Computed values

We ran DFT-PBEsol on a (0 0 1)-oriented surface of β-SbO2 (C2/c) (3.9 Å thick film) and found that its surface energy γ is 0.92 J m-2.
We ran DFT-PBE on CoNi2Si6 (P-3m1) and found that its V/N is 13.1 Å3/atom.
We ran RPBE on the (010) surface of Ge2N2O (Cmc21) (8.8 Å film) and found that its VBM depth below vacuum is 6.37 eV.
We ran DFT-PBEsol on a neutral vacancy on the Ir sublattice in rutile IrO2 (O-rich limit, 24-atom supercell) and found that its formation enthalpy is 0.30 eV.
We ran SevenNet-0 (machine-learned potential) on Nb3Mo3N4 (P4mm) and found that its E_f is -0.74 eV per atom.
When a (0 1 0)-oriented surface of NbVO5 (Cm) (7.4 Å thick film) is calculated with RPBE, the electron affinity (EA) is 4.71 eV.
We ran DFT-PBEsol on the (11-20) surface of In2AsSb (P3m1) (4.4 Å film) and found that its mean distance to the closest neighbouring atom is 2.633 angstrom, its z_max − z_min of the slab's atomic positions is 3.083 angstrom and its shortest interatomic distance is 2.585 angstrom.
We ran DFT-PBE on S on the P site in B2PN (P-4m2) (25% S substitution) and found that its cell parameter a is 2.906 angstrom, its unit-cell parameter c is 4.136 angstrom, its mean dopant–neighbour distance over the 4 closest atoms is 1.933 angstrom and its ΔV/V (per-atom volumes) is -0.493 %.
When Pb on the Cu site in CuAl (P-6m2) (1 in every 18 substituted) is calculated with DFT-PBE (remark: doubtful), the energy of substitution is 2.86 eV.
We ran DFT-PBEsol on Sr2TiSnO6 (P4/mmm) and found that its calculated band gap is 2.94 eV.
We ran DFT-r2SCAN on a neutral vacancy on the Ta sublattice (next to 5 Al, 7 Cu and 4 Ta) in TaCuAl (Amm2) (supercell size: 36 atoms) and found that its average displacement of first-nearest-neighbor atoms away from the defect site is 0.005 angstrom and its maximum host-atom displacement Δr_max is 0.074 angstrom.
When ordered Mg0.25Zn0.25Cd0.25Hg0.25Se (Pm) is calculated with PBEsol+D3(BJ) (remark: doubtful: it includes the strain energy of another functional's geometry), the E_f is -0.56 eV per atom.
When Ti3IrSi4 (Pm) is calculated with DFT-r2SCAN, the cell parameter a is 4.915 angstrom, the unit-cell parameter b is 3.761 angstrom, the unit-cell parameter c is 6.220 angstrom and the β (conventional cell) is 91.69 °.
We ran DFT-PBEsol on a slab model of the (100) surface of CaCO (ca. 9 Å thick) and found that its density of states within about 0.2 eV of the Fermi energy is 0.543 states/eV per atom.
We ran DFT (LDA) on TaAsCl (R3m) and found that its density of states within about 0.2 eV of the Fermi energy is 0.534 states/eV per atom and its average vF is 3.638 10⁵ m/s.
We ran HSE06@PBE on a (1 0 0)-oriented surface of HfSiO4 (Pmn2_1) (4.5 Å thick film) and found that its calculated minimum direct band gap is 4.864 eV.
We ran DFT (LDA) on a (1 0 0)-oriented surface of epsilon-Cu3Sn (Pmmn) (8.4 Å thick film) and found that its workfunction is 4.90 eV.
We ran DFT-r2SCAN on a (1 0 0)-oriented surface of PtCu2 (I4/mmm) (5.5 Å thick film) and found that its surface energy γ is 1.83 J m-2.
When In2PAs (C222) (under +1% of biaxial strain in the (110) plane ({100} on the underlying cubic axes)) is calculated with DFT-PBE, the cell parameter a is 6.000 angstrom, the unit-cell parameter b is 6.137 angstrom and the unit-cell parameter c is 6.131 angstrom.
We ran PBE+D3(BJ) on a sheet of Sb2SeTe2 (R3m) (1 layer) (remark: doubtful) and found that its VBM depth below vacuum is 4.88 eV.
When Al2Ga2NAs3 (C2) is calculated with DFT-PBE, the me* is 0.07 m₀.
When CsYCdN2 (P222) is calculated with optB88-vdW, the me* is 0.30 m₀.
We ran DFT-PBE on a neutral vacancy on the C sublattice (next to 2 V and 4 Zr) in ZrVC2 (P4/mmm) (32-atom supercell at +1.5% (001) epitaxial strain) and found that its density of states within about 0.4 eV of the Fermi energy is 0.437 states/eV per atom.
We ran optB86b-vdW on P on the B site in Ni2B (I4/mcm) (1 in every 8 substituted) (remark: doubtful: it includes the strain energy of another functional's geometry) and found that its energy of substitution is -0.05 eV.
Experimentally, AlN (P63mc) has an ionisation energy of 9.5 eV (air-exposed epitaxial film, unchanged after sputter and anneal, synchrotron ARUPS). When a (1 1 0)-oriented surface of zinc-blende AlN (10.8 Å thick film) is calculated with DFT-r2SCAN, the VBM depth below vacuum is 5.75 eV.
When a (1 0 0)-oriented surface of ordered Zr0.5Ti0.5GeSi (C2) (6.6 Å thick film) is calculated with rSCAN, the density of states within about 0.2 eV of the Fermi energy is 0.551 states/eV per atom.
When the (110) surface of chalcopyrite MgSnAs2 (I-42d) (4.3 Å film) is calculated with PET-OMat-S (machine-learned potential), the surface energy γ is 0.46 J m-2.
When PbZnPF (P4/nmm) is calculated with SevenNet-l3i5 (machine-learned potential), the E_f is -0.95 eV per atom.
Measurements on SnTe (Fm-3m) find a = 6.327 Å (β, cubic) and a density of 6.45 g/cm³ (298 K). We ran DFT-PBE on cubic SnTe and found that its cell parameter a is 6.395 angstrom, its ρ_calc is 6.255 g/cc, its mean distance to the closest neighbouring atom is 3.198 angstrom and its shortest interatomic distance is 3.198 angstrom.
We ran DFT-PBE on a (11-20)-oriented surface of BeTiB (P-6m2) (6.6 Å thick film) and found that its density of states within about 0.2 eV of the Fermi energy is 0.776 states/eV per atom.
We ran DFT (LDA) on a (11-20)-oriented surface of NaBiS2 (R-3m) (6.1 Å thick film) and found that its electron affinity (EA) is 4.31 eV.
As measured, SiO2 (amorphous) has an ionisation energy of 9.4 eV. When a (0 0 1)-oriented surface of stishovite (SiO2) (P4_2/mnm) (6.7 Å thick film) is calculated with HSE06@PBE, the VBM depth below vacuum is 8.35 eV.